[r²SCAN] interstitial Si near the interface of SiO2 on Si(001) (model 3), d = 1.0 Å from interface 1 into a-SiO₂, bonding: 3 O (q = +2), 1 H + 3 Si (q = 0) (remark: one site in one model; one charge is only metastable; includes a wider rearrangement of the stack; the defect moves or rebonds away from this site; the same calculation in HSE06 missed its lab check): thermodynamic charge-state transition energy (+2/0) from the top of the silicon valence band = -0.96 eV, thermodynamic charge-state transition energy (+1/0) from the top of the silicon valence band = -1.35 eV